Relaxed structures from a DFT study of interstitial Cl at the 1/2⟨110⟩ edge dislocation in Ag (Fm-3m)

They can include metastable forms and reference structures, such as a clean host or a free molecule. Learned potentials proposed many of the starting structures, and made any amorphous part.

The defect in the dipole's cell (Ag744Cl), relaxed in PBEsol with the first 506 atoms held:
745
Lattice="44.7243 0 0 0.0742 28.0606 2.4825 0 0 9.93" pbc="T T T"
Ag 2.851 1.278 0.74
Ag 17.828 1.309 0.727
Ag 5.831 1.37 0.713
Ag 8.823 1.406 0.7
Ag 11.834 1.407 0.698
Ag 14.84 1.382 0.706
Ag 21.371 8.113 0.733
Ag 38.652 0.923 0.821
Ag 41.619 1.02 0.801
Ag 44.594 1.149 0.772
Ag 2.205 8.219 0.763
Ag 18.615 8.267 0.823
Ag 4.942 8.344 0.886
Ag 15.89 8.344 0.969
Ag 7.666 8.354 1.034
Ag 10.408 8.318 1.119
Ag 13.159 8.323 1.093
Ag 7.291 3.689 1.427
Ag 10.323 3.689 1.405
Ag 13.361 3.683 1.412
Ag 16.388 3.652 1.448
Ag 1.283 3.509 1.516
Ag 19.396 3.549 1.497
Ag 4.277 3.631 1.471
Ag 28.517 10.221 1.529
Ag 31.339 10.193 1.513
Ag 34.165 10.188 1.512
Ag 36.99 10.206 1.524
Ag 39.812 10.262 1.542
Ag 37.128 3.201 1.586
Ag 40.073 3.27 1.574
Ag 43.03 3.377 1.551
Ag 25.702 10.288 1.553
Ag 22.903 10.407 1.585
Ag 42.62 10.367 1.566
Ag 0.684 10.513 1.605
Ag 20.121 10.562 1.635
Ag 39.712 17.345 1.584
Ag 3.462 10.659 1.667
Ag 6.243 10.733 1.748
Ag 17.342 10.686 1.708
Ag 42.49 17.479 1.653
Ag 0.55 17.631 1.697
Ag 3.353 17.748 1.724
Ag 6.171 17.817 1.743
Ag 14.646 17.824 1.748
Ag 9.02 10.729 1.817
Ag 11.79 10.718 1.832
Ag 14.562 10.723 1.789
Ag 8.997 17.844 1.758
Ag 11.822 17.844 1.761
Ag 8.808 5.973 2.09
Ag 11.844 5.965 2.076
Ag 14.892 5.957 2.115
Ag 17.975 5.896 2.209
Ag 5.738 5.956 2.161
Ag 41.464 5.625 2.344
Ag 23.972 5.651 2.331
Ag 44.409 5.737 2.311
Ag 21.005 5.773 2.288
Ag 2.676 5.865 2.253
Ag 29.819 5.511 2.363
Ag 32.726 5.492 2.366
Ag 35.631 5.503 2.367
Ag 38.542 5.545 2.361
Ag 26.904 5.562 2.354
Ag 35.565 12.558 2.35
Ag 38.371 12.588 2.378
Ag 41.173 12.672 2.41
Ag 43.964 12.809 2.443
Ag 7.437 27.154 2.445
Ag 10.408 27.176 2.444
Ag 13.383 27.163 2.445
Ag 2.026 12.96 2.481
Ag 18.78 12.996 2.5
Ag 4.818 13.067 2.527
Ag 40.976 19.775 2.482
Ag 40.269 26.726 2.541
Ag 43.249 26.849 2.509
Ag 1.503 26.981 2.479
Ag 4.472 27.089 2.455
Ag 16.354 27.112 2.452
Ag 7.614 13.105 2.576
Ag 10.404 13.104 2.605
Ag 13.193 13.098 2.594
Ag 15.985 13.076 2.55
Ag 43.745 19.926 2.555
Ag 1.839 20.052 2.575
Ag 4.688 20.14 2.578
Ag 7.549 20.188 2.581
Ag 10.413 20.203 2.584
Ag 13.275 20.193 2.583
Ag 16.134 20.155 2.579
Ag 1.36 1.215 3.238
Ag 4.34 1.331 3.207
Ag 7.325 1.394 3.187
Ag 10.328 1.41 3.181
Ag 13.339 1.399 3.183
Ag 16.335 1.353 3.197
Ag 31.307 7.837 3.17
Ag 34.17 7.833 3.171
Ag 25.595 7.933 3.179
Ag 28.447 7.867 3.174
Ag 37.033 7.854 3.174
Ag 39.893 7.911 3.177
Ag 22.768 8.042 3.195
Ag 42.737 8.008 3.181
Ag 0.821 8.142 3.21
Ag 36.953 14.933 3.188
Ag 39.749 14.986 3.238
Ag 37.169 0.891 3.308
Ag 40.134 0.966 3.295
Ag 43.105 1.082 3.269
Ag 19.987 8.192 3.252
Ag 3.578 8.291 3.299
Ag 42.539 15.107 3.282
Ag 0.601 15.26 3.319
Ag 17.251 8.322 3.375
Ag 6.304 8.363 3.445
Ag 3.395 15.386 3.351
Ag 17.415 15.407 3.36
Ag 6.198 15.457 3.383
Ag 9.004 15.478 3.409
Ag 11.808 15.476 3.415
Ag 14.612 15.46 3.395
Ag 0.195 22.325 3.434
Ag 3.134 22.431 3.405
Ag 6.052 22.502 3.391
Ag 8.961 22.537 3.387
Ag 11.866 22.54 3.388
Ag 14.774 22.515 3.392
Ag 14.527 8.338 3.522
Ag 41.941 22.197 3.485
Ag 9.034 8.334 3.572
Ag 11.785 8.315 3.603
Ag 5.781 3.67 3.93
Ag 8.806 3.692 3.894
Ag 11.843 3.686 3.887
Ag 14.876 3.675 3.91
Ag 41.549 3.32 4.047
Ag 44.516 3.442 4.017
Ag 20.892 3.481 4.002
Ag 2.778 3.575 3.977
Ag 17.894 3.609 3.955
Ag 27.108 10.249 4.022
Ag 29.928 10.204 4.002
Ag 32.752 10.188 3.993
Ag 35.578 10.193 3.999
Ag 38.402 10.228 4.015
Ag 24.3 10.341 4.05
Ag 41.218 10.309 4.035
Ag 38.321 17.31 4.025
Ag 35.658 3.181 4.069
Ag 38.599 3.23 4.064
Ag 44.016 10.436 4.065
Ag 21.511 10.482 4.09
Ag 2.073 10.59 4.115
Ag 41.101 17.405 4.104
Ag 18.733 10.634 4.151
Ag 4.852 10.708 4.189
Ag 15.952 10.715 4.233
Ag 43.88 17.557 4.16
Ag 1.949 17.695 4.195
Ag 4.76 17.789 4.216
Ag 7.584 17.835 4.234
Ag 10.41 17.846 4.244
Ag 13.234 17.837 4.239
Ag 16.056 17.802 4.22
Ag 43.327 24.556 4.23
Ag 1.575 24.684 4.197
Ag 4.529 24.784 4.176
Ag 7.472 24.844 4.168
Ag 16.298 24.805 4.175
Ag 10.412 24.866 4.168
Ag 13.353 24.854 4.169
Ag 7.633 10.738 4.27
Ag 10.406 10.721 4.314
Ag 13.175 10.72 4.3
Ag 40.337 24.427 4.273
Ag 16.433 5.937 4.64
Ag 7.278 5.972 4.6
Ag 10.327 5.968 4.559
Ag 13.363 5.963 4.571
Ag 19.499 5.839 4.736
Ag 4.199 5.92 4.693
Ag 28.363 5.532 4.842
Ag 31.273 5.498 4.847
Ag 34.178 5.494 4.849
Ag 37.086 5.52 4.848
Ag 25.441 5.602 4.827
Ag 40.001 5.581 4.837
Ag 22.495 5.708 4.795
Ag 42.932 5.678 4.812
Ag 1.173 5.801 4.769
Ag 36.968 12.568 4.845
Ag 39.773 12.623 4.877
Ag 42.57 12.736 4.909
Ag 0.633 12.886 4.944
Ag 39.609 19.711 4.902
Ag 2.988 27.04 4.948
Ag 5.954 27.127 4.931
Ag 14.869 27.143 4.93
Ag 8.922 27.17 4.926
Ag 11.896 27.174 4.927
Ag 20.174 12.93 4.96
Ag 3.421 13.022 4.986
Ag 17.383 13.045 5.007
Ag 6.216 13.094 5.035
Ag 42.354 19.851 5.01
Ag 38.779 26.68 5.037
Ag 41.759 26.784 5.008
Ag 44.739 26.916 4.976
Ag 9.01 13.107 5.078
Ag 11.798 13.101 5.087
Ag 14.588 13.092 5.058
Ag 0.425 19.994 5.052
Ag 3.261 20.101 5.06
Ag 6.118 20.168 5.062
Ag 8.981 20.199 5.065
Ag 11.844 20.201 5.067
Ag 14.705 20.178 5.064
Ag 44.594 1.149 5.736
Ag 2.851 1.278 5.705
Ag 17.828 1.309 5.692
Ag 5.831 1.37 5.678
Ag 8.823 1.406 5.665
Ag 11.834 1.407 5.663
Ag 14.84 1.382 5.671
Ag 29.877 7.848 5.654
Ag 32.739 7.832 5.652
Ag 35.602 7.84 5.655
Ag 27.019 7.895 5.659
Ag 38.464 7.878 5.658
Ag 24.177 7.982 5.667
Ag 41.318 7.954 5.66
Ag 21.371 8.113 5.698
Ag 44.147 8.07 5.673
Ag 2.206 8.219 5.728
Ag 38.352 14.95 5.695
Ag 41.145 15.039 5.744
Ag 38.651 0.923 5.786
Ag 41.619 1.02 5.766
Ag 18.615 8.267 5.788
Ag 43.932 15.184 5.784
Ag 1.997 15.329 5.818
Ag 4.796 15.429 5.849
Ag 4.942 8.344 5.851
Ag 15.89 8.344 5.934
Ag 16.013 15.44 5.86
Ag 7.601 15.472 5.88
Ag 10.407 15.479 5.898
Ag 13.21 15.471 5.89
Ag 43.437 22.262 5.939
Ag 1.668 22.382 5.9
Ag 4.594 22.471 5.879
Ag 7.507 22.523 5.871
Ag 10.414 22.542 5.87
Ag 13.32 22.531 5.872
Ag 16.231 22.489 5.879
Ag 7.666 8.354 5.999
Ag 40.428 22.137 6.005
Ag 10.408 8.318 6.084
Ag 13.159 8.323 6.058
Ag 4.277 3.631 6.436
Ag 7.291 3.689 6.392
Ag 10.324 3.689 6.37
Ag 13.361 3.683 6.378
Ag 16.388 3.652 6.413
Ag 40.073 3.27 6.54
Ag 43.03 3.377 6.516
Ag 1.283 3.509 6.481
Ag 19.396 3.549 6.462
Ag 28.517 10.221 6.494
Ag 31.34 10.193 6.478
Ag 34.165 10.188 6.477
Ag 36.99 10.206 6.489
Ag 25.702 10.289 6.518
Ag 39.812 10.262 6.507
Ag 42.62 10.367 6.531
Ag 39.712 17.345 6.549
Ag 37.128 3.201 6.55
Ag 22.903 10.407 6.55
Ag 0.684 10.512 6.57
Ag 20.121 10.562 6.6
Ag 3.462 10.659 6.632
Ag 42.49 17.479 6.618
Ag 8.942 24.859 6.65
Ag 6.243 10.733 6.713
Ag 17.343 10.687 6.673
Ag 0.55 17.631 6.662
Ag 3.353 17.748 6.689
Ag 6.171 17.817 6.708
Ag 8.997 17.844 6.723
Ag 11.822 17.844 6.725
Ag 14.646 17.824 6.713
Ag 41.834 24.489 6.733
Ag 0.092 24.622 6.695
Ag 3.054 24.738 6.667
Ag 6.001 24.819 6.653
Ag 14.825 24.834 6.654
Ag 11.883 24.864 6.651
Ag 9.02 10.73 6.781
Ag 11.79 10.718 6.797
Ag 14.563 10.723 6.754
Ag 11.843 5.965 7.041
Ag 5.738 5.956 7.126
Ag 8.807 5.973 7.055
Ag 14.893 5.957 7.08
Ag 2.676 5.865 7.218
Ag 17.974 5.896 7.174
Ag 29.819 5.511 7.328
Ag 32.726 5.492 7.331
Ag 35.631 5.503 7.332
Ag 38.542 5.546 7.326
Ag 26.904 5.562 7.319
Ag 41.464 5.625 7.309
Ag 23.972 5.651 7.296
Ag 44.409 5.737 7.276
Ag 21.005 5.773 7.252
Ag 35.565 12.558 7.314
Ag 38.371 12.589 7.343
Ag 41.173 12.673 7.375
Ag 43.964 12.809 7.408
Ag 2.026 12.96 7.446
Ag 40.976 19.775 7.447
Ag 1.503 26.981 7.444
Ag 4.472 27.089 7.42
Ag 16.354 27.112 7.416
Ag 7.437 27.154 7.41
Ag 10.408 27.176 7.409
Ag 13.383 27.163 7.411
Ag 18.78 12.996 7.465
Ag 4.818 13.067 7.492
Ag 7.614 13.105 7.541
Ag 15.985 13.076 7.515
Ag 43.745 19.926 7.52
Ag 1.839 20.052 7.54
Ag 4.688 20.14 7.543
Ag 7.549 20.188 7.546
Ag 10.413 20.203 7.549
Ag 13.275 20.193 7.548
Ag 16.134 20.155 7.544
Ag 40.269 26.726 7.506
Ag 43.249 26.849 7.474
Ag 10.404 13.104 7.57
Ag 13.192 13.098 7.559
Ag 10.327 1.41 8.146
Ag 13.339 1.398 8.148
Ag 31.307 7.837 8.135
Ag 34.17 7.833 8.136
Ag 25.595 7.933 8.144
Ag 28.447 7.867 8.139
Ag 37.033 7.854 8.139
Ag 39.893 7.911 8.141
Ag 42.737 8.008 8.146
Ag 43.105 1.082 8.234
Ag 1.36 1.215 8.203
Ag 4.34 1.331 8.172
Ag 7.325 1.394 8.152
Ag 16.335 1.353 8.162
Ag 22.768 8.043 8.16
Ag 0.821 8.142 8.175
Ag 19.987 8.192 8.217
Ag 36.954 14.932 8.153
Ag 39.749 14.986 8.203
Ag 42.539 15.107 8.247
Ag 37.169 0.891 8.273
Ag 40.134 0.966 8.26
Ag 3.578 8.291 8.264
Ag 17.251 8.322 8.34
Ag 0.601 15.26 8.284
Ag 3.395 15.386 8.316
Ag 17.414 15.407 8.325
Ag 6.198 15.457 8.348
Ag 6.304 8.363 8.41
Ag 9.004 15.478 8.374
Ag 11.808 15.476 8.38
Ag 14.612 15.46 8.36
Ag 41.941 22.198 8.45
Ag 0.196 22.325 8.399
Ag 3.134 22.43 8.37
Ag 6.052 22.502 8.356
Ag 8.961 22.537 8.352
Ag 11.866 22.54 8.353
Ag 14.774 22.515 8.357
Ag 9.034 8.333 8.537
Ag 14.527 8.338 8.487
Ag 11.785 8.315 8.568
Ag 2.778 3.575 8.942
Ag 17.894 3.609 8.92
Ag 5.782 3.67 8.895
Ag 8.805 3.692 8.86
Ag 11.843 3.686 8.852
Ag 14.877 3.675 8.874
Ag 35.658 3.181 9.034
Ag 38.599 3.23 9.029
Ag 41.55 3.319 9.012
Ag 44.516 3.442 8.982
Ag 20.893 3.481 8.967
Ag 27.108 10.249 8.987
Ag 29.928 10.204 8.967
Ag 32.752 10.188 8.958
Ag 35.578 10.193 8.964
Ag 38.402 10.228 8.98
Ag 24.3 10.341 9.015
Ag 41.218 10.309 9
Ag 44.016 10.436 9.03
Ag 38.321 17.309 8.989
Ag 21.51 10.483 9.055
Ag 2.073 10.59 9.08
Ag 18.732 10.634 9.116
Ag 41.101 17.405 9.068
Ag 43.88 17.557 9.124
Ag 4.529 24.783 9.141
Ag 7.472 24.844 9.133
Ag 16.298 24.805 9.14
Ag 10.413 24.866 9.133
Ag 13.353 24.854 9.134
Ag 4.852 10.708 9.154
Ag 7.633 10.737 9.235
Ag 15.952 10.715 9.198
Ag 1.949 17.695 9.159
Ag 4.761 17.789 9.18
Ag 7.584 17.835 9.198
Ag 10.41 17.847 9.208
Ag 13.234 17.837 9.203
Ag 16.056 17.802 9.184
Ag 40.337 24.427 9.238
Ag 43.327 24.556 9.195
Ag 1.575 24.684 9.162
Ag 10.405 10.721 9.279
Ag 13.175 10.721 9.265
Ag 10.328 5.968 9.524
Ag 13.363 5.963 9.535
Ag 16.434 5.937 9.606
Ag 7.278 5.973 9.566
Ag 1.173 5.801 9.734
Ag 19.5 5.839 9.701
Ag 4.199 5.92 9.658
Ag 28.363 5.532 9.807
Ag 31.273 5.498 9.812
Ag 34.178 5.494 9.814
Ag 37.086 5.52 9.813
Ag 25.441 5.602 9.792
Ag 40.001 5.581 9.802
Ag 22.495 5.708 9.76
Ag 42.932 5.678 9.777
Ag 36.968 12.568 9.81
Ag 39.773 12.623 9.842
Ag 42.57 12.736 9.874
Ag 0.633 12.886 9.909
Ag 20.174 12.93 9.925
Ag 39.609 19.711 9.866
Ag 44.739 26.916 9.94
Ag 2.988 27.04 9.912
Ag 5.954 27.127 9.895
Ag 14.869 27.143 9.894
Ag 8.921 27.17 9.89
Ag 11.896 27.174 9.892
Ag 3.421 13.022 9.951
Ag 17.383 13.045 9.972
Ag 6.216 13.094 10
Ag 9.01 13.106 10.043
Ag 14.588 13.092 10.023
Ag 42.354 19.851 9.974
Ag 0.425 19.994 10.016
Ag 3.261 20.101 10.024
Ag 6.118 20.168 10.026
Ag 8.981 20.199 10.029
Ag 11.844 20.201 10.031
Ag 14.705 20.178 10.028
Ag 38.779 26.68 10.001
Ag 41.759 26.784 9.972
Ag 11.798 13.101 10.052
Ag 29.877 7.848 10.619
Ag 32.739 7.832 10.617
Ag 35.602 7.84 10.62
Ag 27.019 7.895 10.624
Ag 38.464 7.878 10.623
Ag 24.177 7.982 10.632
Ag 41.318 7.954 10.625
Ag 44.147 8.07 10.638
Ag 38.352 14.95 10.66
Ag 41.145 15.039 10.708
Ag 43.932 15.184 10.748
Ag 1.997 15.329 10.782
Ag 4.796 15.429 10.813
Ag 16.014 15.439 10.824
Ag 7.601 15.472 10.844
Ag 4.595 22.471 10.843
Ag 7.507 22.523 10.835
Ag 10.414 22.542 10.834
Ag 13.32 22.531 10.836
Ag 16.231 22.489 10.843
Ag 10.406 15.479 10.862
Ag 13.21 15.471 10.854
Ag 43.437 22.262 10.903
Ag 1.668 22.382 10.864
Ag 40.428 22.137 10.969
Ag 3.054 24.739 11.631
Ag 6.002 24.819 11.617
Ag 14.825 24.834 11.618
Ag 8.943 24.859 11.614
Ag 11.883 24.864 11.615
Ag 41.834 24.489 11.697
Ag 0.092 24.622 11.659
Ag 20.811 1.199 0.748
Ag 32.694 0.846 0.799
Ag 26.784 0.94 0.775
Ag 29.745 0.875 0.79
Ag 35.691 0.885 0.828
Ag 23.803 1.064 0.761
Ag 25.362 3.297 1.549
Ag 22.389 3.418 1.53
Ag 28.619 17.283 1.537
Ag 28.308 3.214 1.566
Ag 31.245 3.177 1.572
Ag 34.179 3.169 1.576
Ag 25.824 17.35 1.596
Ag 23.039 17.502 1.638
Ag 20.257 17.652 1.68
Ag 17.457 17.759 1.718
Ag 30.042 19.659 2.249
Ag 32.761 12.544 2.346
Ag 32.804 19.654 2.255
Ag 35.534 19.656 2.274
Ag 27.153 12.6 2.392
Ag 29.957 12.556 2.361
Ag 24.355 12.703 2.422
Ag 27.303 19.64 2.382
Ag 38.252 19.67 2.367
Ag 24.513 19.767 2.45
Ag 21.566 12.849 2.457
Ag 21.745 19.946 2.506
Ag 18.947 20.067 2.543
Ag 31.253 26.575 2.505
Ag 28.303 26.656 2.457
Ag 25.287 26.768 2.472
Ag 22.29 26.91 2.47
Ag 19.315 27.03 2.462
Ag 34.329 26.649 2.577
Ag 37.308 26.664 2.571
Ag 25.966 22.045 3.12
Ag 25.291 1 3.249
Ag 22.303 1.135 3.24
Ag 19.316 1.263 3.222
Ag 28.582 14.928 3.21
Ag 31.376 14.91 3.173
Ag 34.164 14.908 3.166
Ag 28.255 0.906 3.269
Ag 31.25 0.895 3.297
Ag 34.21 0.88 3.302
Ag 25.787 15 3.251
Ag 22.994 15.135 3.284
Ag 20.211 15.294 3.321
Ag 23.296 22.238 3.357
Ag 20.499 22.362 3.371
Ag 17.651 22.455 3.387
Ag 30.261 22.044 3.59
Ag 38.93 22.09 3.563
Ag 35.922 22.05 3.665
Ag 33.013 22.055 3.754
Ag 26.834 3.252 4.043
Ag 23.878 3.354 4.023
Ag 30.019 17.274 3.979
Ag 32.783 17.28 3.961
Ag 35.55 17.274 3.975
Ag 29.774 3.193 4.056
Ag 32.721 3.183 4.063
Ag 27.22 17.301 4.053
Ag 24.432 17.418 4.1
Ag 21.658 17.592 4.147
Ag 18.864 17.715 4.182
Ag 25.138 24.494 4.189
Ag 22.147 24.634 4.186
Ag 28.376 24.552 4.212
Ag 19.217 24.736 4.183
Ag 31.391 24.394 4.342
Ag 37.373 24.359 4.326
Ag 34.404 24.367 4.361
Cl 27.946 22.081 4.545
Ag 31.432 19.693 4.731
Ag 34.179 19.657 4.734
Ag 34.163 12.546 4.828
Ag 31.358 12.552 4.834
Ag 28.704 19.554 4.846
Ag 36.897 19.653 4.798
Ag 25.752 12.646 4.891
Ag 28.555 12.576 4.859
Ag 22.96 12.774 4.922
Ag 25.91 19.691 4.91
Ag 17.83 27.08 4.941
Ag 23.163 19.893 4.975
Ag 20.364 20.018 5.009
Ag 17.544 20.113 5.044
Ag 26.773 26.702 4.963
Ag 29.856 26.698 5.033
Ag 32.838 26.656 5.04
Ag 23.775 26.848 4.955
Ag 20.794 26.98 4.953
Ag 35.823 26.653 5.059
Ag 32.767 14.917 5.649
Ag 26.776 0.934 5.737
Ag 23.801 1.062 5.727
Ag 20.812 1.197 5.714
Ag 29.979 14.925 5.672
Ag 35.557 14.915 5.656
Ag 27.184 14.958 5.715
Ag 29.732 0.86 5.752
Ag 32.741 0.889 5.79
Ag 35.698 0.885 5.794
Ag 24.391 15.069 5.752
Ag 21.605 15.223 5.785
Ag 18.813 15.354 5.821
Ag 24.857 22.157 5.826
Ag 21.957 22.307 5.849
Ag 19.092 22.414 5.863
Ag 37.424 22.063 6.096
Ag 34.417 22.045 6.194
Ag 31.4 22.069 6.273
Ag 34.162 17.281 6.445
Ag 28.305 3.206 6.532
Ag 31.238 3.168 6.54
Ag 25.362 3.293 6.516
Ag 22.389 3.418 6.495
Ag 28.619 17.283 6.519
Ag 31.388 17.309 6.451
Ag 36.935 17.284 6.479
Ag 34.193 3.185 6.552
Ag 25.828 17.357 6.566
Ag 23.051 17.521 6.61
Ag 20.26 17.656 6.645
Ag 17.458 17.76 6.682
Ag 26.669 24.373 6.667
Ag 23.659 24.549 6.651
Ag 20.696 24.681 6.669
Ag 17.759 24.776 6.661
Ag 29.916 24.441 6.818
Ag 32.893 24.361 6.826
Ag 35.879 24.35 6.828
Ag 38.857 24.388 6.784
Ag 28.526 22.106 6.954
Ag 32.797 19.686 7.193
Ag 35.533 19.655 7.239
Ag 32.76 12.548 7.309
Ag 29.956 12.56 7.325
Ag 30.052 19.714 7.279
Ag 38.251 19.669 7.332
Ag 27.152 12.604 7.357
Ag 24.354 12.706 7.388
Ag 21.567 12.854 7.422
Ag 27.285 19.641 7.356
Ag 24.554 19.821 7.437
Ag 28.269 26.628 7.446
Ag 25.28 26.763 7.431
Ag 22.293 26.905 7.438
Ag 19.315 27.03 7.429
Ag 21.76 19.951 7.471
Ag 18.954 20.068 7.508
Ag 34.337 26.646 7.54
Ag 31.37 26.678 7.532
Ag 37.306 26.66 7.535
Ag 31.374 14.917 8.135
Ag 34.164 14.909 8.13
Ag 31.206 0.836 8.241
Ag 28.262 0.886 8.225
Ag 25.299 0.992 8.216
Ag 22.307 1.132 8.203
Ag 19.317 1.26 8.185
Ag 28.581 14.932 8.175
Ag 25.785 15.007 8.217
Ag 34.213 0.879 8.275
Ag 22.998 15.149 8.25
Ag 20.21 15.293 8.284
Ag 23.383 22.241 8.289
Ag 20.527 22.359 8.332
Ag 26.233 22.083 8.356
Ag 17.658 22.454 8.352
Ag 38.934 22.09 8.527
Ag 35.923 22.049 8.615
Ag 32.95 22.05 8.678
Ag 32.783 17.279 8.92
Ag 35.549 17.279 8.94
Ag 26.84 3.246 9.006
Ag 29.775 3.184 9.015
Ag 32.706 3.162 9.021
Ag 23.881 3.352 8.987
Ag 27.219 17.304 9.03
Ag 30.01 17.279 8.957
Ag 24.442 17.446 9.072
Ag 21.655 17.588 9.107
Ag 18.861 17.712 9.146
Ag 30.046 22.044 9.062
Ag 28.18 24.245 9.117
Ag 25.137 24.503 9.142
Ag 22.174 24.618 9.149
Ag 19.226 24.73 9.145
Ag 31.432 24.383 9.311
Ag 34.39 24.353 9.319
Ag 37.367 24.357 9.289
Ag 31.443 19.648 9.706
Ag 34.17 19.672 9.692
Ag 31.358 12.549 9.796
Ag 34.165 12.543 9.791
Ag 28.554 12.576 9.822
Ag 28.681 19.642 9.763
Ag 36.893 19.656 9.764
Ag 25.752 12.647 9.854
Ag 22.959 12.773 9.885
Ag 25.94 19.748 9.901
Ag 23.149 19.879 9.925
Ag 29.762 26.569 9.926
Ag 26.794 26.681 9.91
Ag 23.785 26.841 9.923
Ag 20.8 26.972 9.916
Ag 17.831 27.077 9.904
Ag 20.354 20.011 9.972
Ag 17.539 20.111 10.006
Ag 35.821 26.647 10.024
Ag 32.844 26.653 10.024
Ag 29.979 14.913 10.637
Ag 32.772 14.903 10.61
Ag 35.56 14.914 10.62
Ag 27.184 14.954 10.682
Ag 24.389 15.064 10.714
Ag 21.602 15.217 10.748
Ag 24.764 22.172 10.704
Ag 18.812 15.352 10.786
Ag 27.828 22.028 10.846
Ag 21.94 22.298 10.797
Ag 19.089 22.41 10.823
Ag 34.48 22.052 11.131
Ag 37.429 22.064 11.059
Ag 31.638 22.028 11.205
Ag 31.401 17.268 11.412
Ag 34.167 17.275 11.407
Ag 36.937 17.285 11.444
Ag 29.734 24.186 11.615
Ag 26.669 24.422 11.64
Ag 23.655 24.55 11.642
Ag 20.694 24.677 11.628
Ag 17.759 24.775 11.625
Ag 38.859 24.389 11.749
Ag 32.906 24.372 11.818
Ag 35.887 24.359 11.794
